First-principles data

* ferruccite (NaBF4) (space group Cmcm): PBE0 computed minimum direct energy gap 11.26 eV
* antifluorite sodium monosulfide (space group Fm-3m): HSE06+D3 computed minimum direct energy gap 3.80 eV